Computed values

| Formula | System | Theory | Hirshfeld charge on the Si atom [e] | Hirshfeld charge on the Cl atom [e] | Hirshfeld charge on each hydroxo ligand [e] |
|---|---|---|---|---|---|
| gaseous SiCl(OH)3 | name: chlorotrihydroxysilane | ωB97X-D3(BJ) | 0.52 | -0.16 | -0.12 |